Relaxed structures from a DFT study of Be on Al's site at the threading mixed (a+c) dislocation in AlN (P63mc)

They can include metastable forms and reference structures, such as a clean host or a free molecule. Learned potentials proposed many of the starting structures, and made any amorphous part.

The defect in the dipole's cell (Al335BeN336, charge -1), relaxed in r2SCAN:
672
Lattice="18.421 -18.8895 1.8583 18.7425 18.8895 -2.6399 0 0 9.9566" pbc="T T T"
N 22.894 11.659 -1.544
N 16.69 11.782 -1.464
Al 27.49 7.23 -1.403
N 19.828 11.706 -1.423
Al 25.938 9.852 -1.266
N 21.563 14.38 -1.277
N 15.312 14.617 -1.29
Al 13.496 9.977 -1.166
N 18.488 14.431 -1.241
Al 24.436 7.207 -1.078
Al 26.072 4.574 -1.042
Al 15.11 7.222 -1.004
Al 22.873 9.874 -0.998
Al 24.461 12.521 -1.017
N 20.398 17.104 -0.968
Al 18.255 7.229 -0.886
Al 21.366 7.207 -0.91
Al 19.782 9.905 -0.891
Al 16.643 9.953 -0.945
Al 15.114 12.747 -0.923
N 17.329 17.178 -0.947
Al 27.898 2.013 -0.771
Al 16.834 4.525 -0.799
Al 19.957 4.525 -0.769
Al 23.038 4.521 -0.841
Al 18.293 12.616 -0.79
Al 21.403 12.574 -0.82
Al 31.4 1.216 -0.659
Al 24.846 1.848 -0.675
Al 34.476 0.964 -0.634
Al 18.68 1.824 -0.578
Al 21.767 1.822 -0.603
Al 20.076 15.29 -0.569
Al 16.986 15.354 -0.585
Al 29.569 -0.529 -0.519
Al 23.58 -0.878 -0.386
Al 26.649 -0.81 -0.399
N 31.875 4.668 -0.291
Al 18.912 18.017 -0.26
Al 9.441 0.455 -0.073
Al 33.413 3.69 -0.082
N 7.096 4.414 -0.015
Al 28.566 -3.497 0.059
Al 6.551 0.777 0.056
Al 3.492 0.867 0.067
Al 13.18 -3.683 0.239
N 28.994 4.627 0.338
N 8.838 7.099 0.298
Al 5.431 3.538 0.39
N 10.41 9.918 0.444
Al 30.31 -6.109 0.49
N 10.378 4.271 0.48
N 27.444 7.243 0.476
N 8.721 -4.671 0.637
Al 8.622 3.437 0.601
N 11.969 7.121 0.647
N 25.901 9.878 0.619
Al 11.77 -6.378 0.715
Al 30.562 3.835 0.746
Al 7.198 6.21 0.698
N 7.173 -7.279 0.795
N 26.059 4.555 0.838
N 24.417 7.209 0.809
N 13.525 9.957 0.752
Al 29.023 6.386 0.893
N 15.128 7.202 0.909
N 22.853 9.889 0.894
N 24.416 12.559 0.871
Al 10.259 -9.027 0.982
Al 10.275 -3.883 1.007
N 32.705 -1.572 0.988
N 13.68 4.416 0.963
Al 10.368 6.131 1.038
N 18.269 7.217 1.018
N 21.366 7.204 0.986
Al 27.475 9 1.045
N 16.665 9.938 0.963
N 19.781 9.91 1.009
N 15.167 12.694 0.981
N 27.944 1.943 1.115
N 16.855 4.502 1.109
N 19.974 4.511 1.131
N 23.046 4.509 1.052
N 18.293 12.63 1.114
N 21.377 12.599 1.077
Al 8.746 -6.42 1.208
N 5.824 -4.577 1.17
N 31.416 1.395 1.232
N 24.871 1.824 1.224
Al 11.943 8.986 1.182
N 34.505 1.059 1.274
N 12.502 1.614 1.329
N 15.607 1.766 1.315
N 18.702 1.805 1.324
N 21.789 1.805 1.298
Al 25.986 6.34 1.312
Al 13.526 11.804 1.337
N 20.033 15.325 1.332
N 16.951 15.375 1.323
Be 32.744 -3.159 1.437
N 29.565 -0.544 1.353
Al 27.63 3.732 1.392
Al 13.558 6.268 1.414
Al 24.409 8.983 1.374
N 7.796 -1.971 1.5
N 20.521 -0.905 1.532
N 23.601 -0.898 1.514
N 26.663 -0.836 1.497
Al 12.162 3.445 1.539
Al 22.929 6.306 1.546
Al 15.075 9.038 1.454
Al 22.91 11.653 1.544
N 4.729 -1.836 1.608
N 11.319 -1.332 1.634
N 14.351 -0.994 1.637
N 17.437 -0.916 1.57
Al 34.292 -0.768 1.637
Al 24.619 3.631 1.642
Al 16.713 6.324 1.596
Al 19.837 6.318 1.635
Al 18.217 9.024 1.582
Al 21.331 8.993 1.556
Al 16.689 11.742 1.598
N 18.87 18.058 1.638
N 22.323 -14.389 1.714
N 19.205 -14.341 1.734
Al 7.385 -3.752 1.732
N 22.335 -3.617 1.73
Al 15.323 3.589 1.717
Al 19.827 11.693 1.654
Al 15.302 14.472 1.72
N 19.24 -3.613 1.755
N 25.459 -3.589 1.789
Al 31.332 -0.555 1.765
N 9.415 0.486 1.79
Al 18.451 3.619 1.776
Al 21.55 3.614 1.753
N 33.388 3.785 1.791
Al 18.458 14.401 1.839
Al 21.548 14.357 1.807
N 16.151 -14.276 1.895
N 20.932 -11.688 1.875
N 24.08 -11.737 1.929
N 22.548 -9.021 1.932
N 20.937 -6.317 1.875
N 24.062 -6.321 1.906
N 16.174 -3.633 1.867
N 6.561 0.817 1.946
Al 23.375 0.918 1.936
Al 26.477 0.99 1.874
Al 29.577 1.338 1.913
Al 18.832 -17.982 1.955
N 17.835 -11.647 1.979
N 19.43 -8.993 1.961
N 25.695 -9.028 2.046
N 17.843 -6.308 1.964
Al 4.395 -3.645 1.984
N 28.642 -3.461 1.97
Al 14.129 0.837 2.011
N 3.514 0.897 1.965
Al 17.198 0.901 1.992
Al 20.283 0.909 1.974
Al 33.032 2.001 2.048
N 16.344 -8.981 2.137
N 27.217 -6.259 2.066
N 13.155 -3.759 2.106
Al 17.296 17.127 2.131
Al 20.369 17.074 2.111
Al 20.73 -15.299 2.219
N 14.78 -6.342 2.19
Al 19.018 -1.8 2.209
Al 22.102 -1.799 2.181
Al 25.196 -1.764 2.187
Al 28.294 -1.641 2.18
Al 11.175 0.524 2.177
Al 17.66 -15.266 2.303
N 14.77 -11.612 2.256
Al 15.947 -1.823 2.285
Al 9.485 -1.481 2.333
Al 6.344 -1.019 2.281
Al 3.244 -0.924 2.34
N 5.454 3.572 2.297
Al 22.475 -12.617 2.425
N 30.422 -6.115 2.432
Al 20.813 -4.506 2.376
Al 23.931 -4.497 2.392
Al 12.899 -1.969 2.398
Al 19.374 -12.584 2.456
Al 20.985 -9.903 2.513
N 13.27 -8.977 2.456
Al 19.407 -7.2 2.526
Al 22.509 -7.21 2.49
Al 17.741 -4.506 2.456
Al 27.118 -4.41 2.521
N 8.635 3.437 2.491
N 30.423 3.724 2.52
Al 16.319 -12.543 2.65
Al 17.902 -9.882 2.623
Al 24.109 -9.927 2.55
Al 25.655 -7.19 2.582
N 11.719 -6.347 2.594
Al 8.192 1.596 2.649
N 7.224 6.225 2.607
N 11.73 -11.604 2.675
Al 27.252 -9.94 2.74
Al 16.347 -7.204 2.697
Al 14.721 -4.552 2.658
Al 5.111 1.742 2.658
Al 2.028 1.802 2.666
Al 28.813 -7.099 2.828
N 10.15 -3.666 2.776
Al 31.964 4.612 2.823
N 28.959 6.363 2.774
Al 14.843 -9.86 2.887
N 10.209 -9.001 2.863
N 27.426 8.979 2.929
Al 13.298 -12.496 3.048
Al 13.3 -7.213 3.016
Al 30.532 -4.256 2.983
N 32.286 -3.365 3.01
Al 7.1 4.377 3.047
N 10.422 6.128 2.96
N 8.692 -6.366 3.087
Al 11.708 -4.559 3.109
N 11.979 8.965 3.099
N 25.931 6.311 3.199
Al 11.792 -9.862 3.273
N 27.526 3.667 3.258
N 13.587 6.247 3.325
N 24.372 8.967 3.263
N 13.563 11.795 3.251
N 12.145 3.452 3.432
N 22.889 6.283 3.441
Al 8.809 7.092 3.357
N 15.098 9.027 3.366
N 22.895 11.658 3.434
Al 10.266 -7.254 3.456
N 34.253 -0.744 3.527
N 24.552 3.592 3.534
Al 29.092 4.616 3.452
N 16.711 6.306 3.502
N 19.815 6.299 3.536
N 18.22 9.019 3.487
N 21.313 8.986 3.452
Al 10.382 9.917 3.5
N 16.711 11.752 3.509
N 7.288 -3.668 3.598
N 31.307 -0.532 3.636
N 15.302 3.565 3.624
Al 10.424 4.304 3.565
Al 27.489 7.232 3.575
N 19.833 11.703 3.554
N 15.329 14.509 3.631
N 18.418 3.592 3.68
N 21.502 3.583 3.652
Al 11.952 7.137 3.707
Al 25.938 9.853 3.712
N 18.477 14.424 3.744
N 21.56 14.379 3.703
Al 8.839 -4.63 3.755
N 23.324 0.881 3.838
N 26.427 0.95 3.777
N 29.537 1.312 3.806
Al 13.501 9.961 3.817
N 18.858 -17.941 3.857
Al 7.221 -7.262 3.892
N 4.332 -3.6 3.876
N 14.102 0.802 3.906
N 17.162 0.867 3.891
N 20.239 0.875 3.875
N 33.027 2.048 3.93
Al 26.072 4.575 3.936
Al 24.436 7.208 3.9
Al 32.656 -1.653 3.989
Al 13.657 4.461 4.023
Al 15.112 7.216 3.975
Al 16.653 9.934 4.037
Al 22.874 9.874 3.98
Al 24.461 12.521 3.962
N 20.391 17.101 4.012
N 17.308 17.155 4.034
N 20.749 -15.268 4.121
N 18.976 -1.834 4.108
N 22.062 -1.832 4.082
N 25.16 -1.799 4.089
N 28.254 -1.686 4.081
N 11.157 0.554 4.052
Al 23.038 4.521 4.137
Al 18.258 7.224 4.093
Al 21.367 7.206 4.068
Al 19.785 9.902 4.088
Al 15.141 12.671 4.053
N 17.67 -15.222 4.199
N 15.906 -1.862 4.181
N 9.429 -1.379 4.235
N 6.288 -0.965 4.184
N 3.194 -0.878 4.241
Al 27.896 2.02 4.208
Al 16.835 4.523 4.18
Al 19.958 4.524 4.209
Al 18.299 12.607 4.19
Al 21.404 12.573 4.159
N 22.486 -12.595 4.328
Al 5.837 -4.6 4.267
N 17.698 -4.533 4.349
N 20.781 -4.529 4.276
N 23.91 -4.521 4.298
N 12.881 -2.023 4.277
Al 31.407 1.231 4.323
Al 24.849 1.848 4.303
N 19.374 -12.56 4.352
N 20.978 -9.895 4.412
N 19.38 -7.208 4.422
N 22.496 -7.219 4.394
N 27.098 -4.452 4.435
Al 34.492 0.982 4.357
Al 12.504 1.681 4.399
Al 15.591 1.798 4.389
Al 18.682 1.823 4.4
Al 21.769 1.821 4.375
Al 16.956 15.333 4.4
Al 20.068 15.286 4.41
N 16.304 -12.513 4.536
N 17.88 -9.872 4.516
N 24.115 -9.925 4.458
N 25.654 -7.209 4.497
N 14.659 -4.588 4.542
Al 29.586 -0.51 4.462
N 8.142 1.657 4.54
Al 17.37 -17.032 4.586
N 16.304 -7.216 4.586
Al 7.743 -2.045 4.599
Al 17.424 -0.892 4.647
Al 20.505 -0.888 4.609
Al 23.589 -0.88 4.592
Al 26.663 -0.809 4.581
N 1.987 1.845 4.565
N 5.071 1.789 4.558
N 27.273 -9.958 4.655
N 28.828 -7.141 4.743
Al 4.697 -1.869 4.686
Al 11.29 -1.212 4.729
Al 14.339 -0.951 4.713
N 31.88 4.678 4.69
Al 18.898 18.009 4.716
Al 19.245 -14.372 4.816
Al 22.345 -14.417 4.788
N 14.805 -9.861 4.773
Al 19.232 -3.595 4.834
Al 22.324 -3.6 4.803
N 13.256 -12.496 4.926
N 13.243 -7.238 4.901
N 30.385 -4.287 4.886
Al 25.453 -3.568 4.852
Al 9.441 0.454 4.905
Al 33.415 3.699 4.897
Al 16.212 -14.312 4.988
Al 20.948 -11.699 4.953
Al 24.076 -11.746 4.997
Al 19.443 -8.99 5.043
Al 22.546 -9.016 5.006
Al 17.851 -6.295 5.048
Al 20.934 -6.304 4.952
Al 24.05 -6.305 4.979
N 11.624 -4.637 4.978
Al 16.175 -3.607 4.952
Al 28.649 -3.474 5.035
Al 6.552 0.777 5.034
Al 3.495 0.867 5.046
N 7.096 4.413 4.962
Al 17.872 -11.66 5.065
Al 25.677 -9.024 5.113
Al 27.193 -6.246 5.139
N 11.744 -9.88 5.154
Al 16.373 -8.979 5.225
Al 13.181 -3.683 5.217
Al 14.828 -11.63 5.349
N 10.208 -7.282 5.336
Al 14.802 -6.322 5.284
N 28.983 4.639 5.312
N 8.836 7.095 5.274
Al 5.431 3.537 5.368
N 10.403 9.904 5.412
Al 13.314 -8.989 5.55
Al 30.361 -6.127 5.466
N 10.378 4.271 5.457
N 27.441 7.248 5.455
N 8.72 -4.671 5.616
Al 8.622 3.436 5.579
N 11.968 7.118 5.625
N 25.9 9.879 5.597
Al 11.77 -6.378 5.693
Al 30.554 3.866 5.713
Al 7.197 6.208 5.676
N 13.523 9.953 5.735
Al 11.789 -11.63 5.774
N 7.174 -7.278 5.773
N 26.058 4.555 5.818
N 24.416 7.21 5.787
N 24.414 12.56 5.849
N 32.649 -1.583 5.898
N 13.68 4.415 5.941
Al 29.02 6.394 5.873
N 15.128 7.202 5.889
N 16.663 9.94 5.945
N 22.852 9.889 5.872
Al 10.258 -9.025 5.96
Al 10.275 -3.882 5.985
N 23.046 4.509 6.03
Al 10.367 6.13 6.016
N 18.268 7.218 5.998
N 21.366 7.204 5.964
Al 27.473 9.003 6.024
N 19.78 9.91 5.987
N 15.153 12.695 5.967
N 5.823 -4.577 6.148
Al 32.266 -3.403 6.104
N 27.942 1.945 6.094
N 16.855 4.502 6.088
N 19.974 4.511 6.11
N 18.287 12.626 6.092
N 21.374 12.599 6.056
Al 8.746 -6.42 6.186
N 31.426 1.365 6.222
N 24.871 1.823 6.202
Al 11.939 8.983 6.162
N 29.565 -0.553 6.337
N 34.501 1.028 6.262
N 12.502 1.614 6.307
N 15.607 1.766 6.293
N 18.701 1.805 6.303
N 21.789 1.805 6.276
Al 25.984 6.341 6.291
Al 13.506 11.807 6.325
N 20.02 15.323 6.309
N 16.907 15.359 6.301
Al 27.629 3.735 6.374
Al 13.558 6.267 6.392
Al 15.073 9.039 6.435
Al 24.408 8.984 6.353
N 17.33 -16.991 6.485
N 7.795 -1.971 6.479
N 17.437 -0.916 6.548
N 20.521 -0.905 6.509
N 23.6 -0.898 6.491
N 26.662 -0.839 6.474
Al 12.162 3.445 6.518
Al 22.928 6.307 6.524
Al 21.329 8.994 6.534
Al 22.908 11.654 6.523
N 4.727 -1.837 6.587
N 11.319 -1.333 6.612
N 14.351 -0.994 6.616
Al 34.256 -0.81 6.617
Al 24.618 3.63 6.62
Al 16.712 6.325 6.575
Al 19.837 6.319 6.614
Al 18.215 9.027 6.563
Al 19.823 11.694 6.634
Al 16.679 11.751 6.585
N 18.854 18.052 6.612
N 22.324 -14.389 6.692
N 19.208 -14.339 6.712
Al 7.384 -3.752 6.71
N 19.24 -3.612 6.733
N 22.335 -3.616 6.706
Al 15.322 3.589 6.695
Al 21.55 3.614 6.731
Al 15.225 14.491 6.737
N 16.174 -3.633 6.845
N 25.458 -3.592 6.757
Al 31.326 -0.548 6.769
N 9.415 0.485 6.769
Al 18.451 3.619 6.754
N 33.391 3.776 6.768
Al 18.437 14.4 6.812
Al 21.54 14.359 6.785
Al 18.839 -17.978 6.935
N 16.154 -14.271 6.874
N 20.932 -11.687 6.853
N 24.079 -11.738 6.907
N 19.43 -8.992 6.94
N 22.548 -9.021 6.91
N 17.843 -6.308 6.943
N 20.937 -6.317 6.853
N 24.061 -6.322 6.884
N 28.635 -3.485 6.929
N 6.56 0.816 6.924
N 3.513 0.896 6.944
Al 23.374 0.918 6.914
Al 26.476 0.989 6.853
Al 29.577 1.345 6.889
N 17.836 -11.645 6.957
N 25.692 -9.032 7.024
N 27.211 -6.269 7.049
Al 4.392 -3.646 6.963
Al 14.129 0.837 6.989
Al 17.198 0.901 6.97
Al 20.283 0.909 6.952
Al 33.034 1.992 7.023
N 16.345 -8.98 7.115
N 13.155 -3.759 7.084
Al 17.273 17.121 7.104
Al 20.358 17.074 7.086
Al 20.732 -15.298 7.197
N 14.772 -11.608 7.234
N 14.78 -6.342 7.168
Al 19.017 -1.8 7.187
Al 22.101 -1.799 7.158
Al 25.192 -1.765 7.163
Al 28.284 -1.65 7.157
Al 11.175 0.524 7.155
Al 17.664 -15.26 7.283
Al 15.947 -1.822 7.263
Al 9.484 -1.481 7.311
Al 6.342 -1.019 7.26
Al 3.239 -0.926 7.319
N 5.452 3.57 7.275
Al 19.375 -12.582 7.435
Al 22.475 -12.617 7.404
N 13.27 -8.976 7.434
N 30.401 -6.177 7.363
Al 17.741 -4.505 7.434
Al 20.812 -4.506 7.353
Al 23.927 -4.497 7.368
Al 12.899 -1.969 7.376
Al 20.985 -9.903 7.491
Al 24.107 -9.929 7.529
Al 19.407 -7.199 7.504
Al 22.508 -7.211 7.469
Al 27.093 -4.417 7.5
N 8.635 3.436 7.469
N 30.421 3.714 7.483
Al 16.32 -12.54 7.628
Al 17.902 -9.881 7.602
Al 25.648 -7.196 7.566
N 11.719 -6.346 7.572
Al 14.721 -4.552 7.636
Al 8.191 1.595 7.627
Al 5.109 1.741 7.637
Al 2.025 1.799 7.644
N 7.222 6.221 7.585
N 11.729 -11.601 7.654
Al 27.248 -9.947 7.717
Al 16.347 -7.204 7.675
N 10.208 -8.999 7.842
Al 28.803 -7.126 7.813
N 10.15 -3.666 7.755
Al 31.964 4.601 7.799
N 28.96 6.358 7.754
Al 14.843 -9.858 7.865
N 10.421 6.125 7.939
N 27.426 8.978 7.908
Al 13.3 -12.488 8.028
Al 13.3 -7.212 7.995
Al 30.335 -4.335 7.965
N 32.131 -3.455 7.964
Al 7.098 4.375 8.025
N 8.691 -6.366 8.065
Al 11.708 -4.558 8.087
N 11.976 8.962 8.08
N 27.529 3.665 8.239
N 25.931 6.31 8.177
N 24.371 8.967 8.242
N 13.536 11.82 8.241
Al 11.791 -9.86 8.251
N 13.588 6.248 8.303
Al 8.806 7.086 8.336
N 15.093 9.035 8.345
Al 10.265 -7.253 8.434
N 12.146 3.452 8.411
Al 29.098 4.609 8.434
N 22.888 6.284 8.419
N 21.311 8.988 8.431
N 34.2 -0.788 8.506
N 24.552 3.593 8.512
Al 10.425 4.303 8.543
N 16.71 6.309 8.48
N 19.813 6.302 8.514
N 18.213 9.028 8.466
Al 10.372 9.902 8.482
N 7.286 -3.667 8.576
N 31.302 -0.568 8.646
N 15.302 3.566 8.602
N 21.501 3.584 8.631
Al 8.838 -4.629 8.733
N 18.417 3.593 8.658
Al 11.952 7.137 8.685
N 18.855 -17.948 8.835
N 23.321 0.883 8.816
N 26.423 0.95 8.755
N 29.535 1.297 8.776
Al 7.22 -7.261 8.871
N 4.327 -3.6 8.854
N 14.102 0.802 8.885
N 17.162 0.867 8.869
N 20.237 0.876 8.854
N 33.018 2.038 8.901
N 11.156 0.554 9.031
Al 13.658 4.462 9.002
N 20.748 -15.271 9.1
N 18.973 -1.834 9.086
N 22.055 -1.831 9.06
N 25.144 -1.799 9.065
N 28.227 -1.694 9.05
Al 32.603 -1.738 9.056
N 17.669 -15.229 9.178
Al 5.834 -4.599 9.245
N 15.905 -1.862 9.16
N 9.428 -1.379 9.213
N 6.286 -0.965 9.162
N 3.187 -0.879 9.218
N 19.373 -12.563 9.331
N 22.485 -12.597 9.306
N 17.695 -4.534 9.327
N 20.773 -4.53 9.253
N 23.885 -4.522 9.274
N 12.88 -2.023 9.256
N 20.976 -9.897 9.391
N 24.112 -9.929 9.437
N 19.378 -7.209 9.401
N 22.491 -7.222 9.372
N 27.015 -4.455 9.406
Al 12.504 1.681 9.377
Al 15.591 1.798 9.367
N 16.303 -12.516 9.514
N 17.879 -9.874 9.494
N 25.642 -7.217 9.476
N 14.658 -4.588 9.52
N 8.141 1.657 9.518
N 1.982 1.843 9.543
N 5.069 1.788 9.536
Al 17.366 -17.043 9.564
N 27.266 -9.972 9.633
N 16.303 -7.217 9.564
Al 7.742 -2.044 9.577
Al 17.422 -0.891 9.626
Al 20.501 -0.887 9.587
N 28.798 -7.191 9.726
N 30.066 -4.449 9.732
Al 4.693 -1.868 9.664
Al 11.289 -1.212 9.707
Al 14.338 -0.951 9.691
Al 19.244 -14.375 9.794
Al 22.344 -14.418 9.766
N 14.804 -9.864 9.751
Al 19.227 -3.595 9.812
Al 22.311 -3.599 9.783
Al 25.416 -3.567 9.836
N 13.256 -12.503 9.905
Al 20.947 -11.7 9.931
N 13.242 -7.239 9.879
Al 20.931 -6.304 9.93
Al 16.173 -3.607 9.931
Al 16.211 -14.316 9.966
Al 17.871 -11.662 10.043
Al 24.075 -11.748 9.976
Al 19.442 -8.991 10.021
Al 22.545 -9.017 9.985
Al 17.85 -6.296 10.026
Al 24.045 -6.306 9.956
N 11.623 -4.638 9.956
N 11.744 -9.882 10.133
Al 25.676 -9.028 10.091
Al 27.187 -6.246 10.107
Al 16.372 -8.98 10.204
Al 14.827 -11.634 10.328
N 10.208 -7.283 10.314
Al 14.802 -6.323 10.263
Al 13.314 -8.99 10.528
Al 11.79 -11.632 10.753
N 17.321 -17.001 11.46
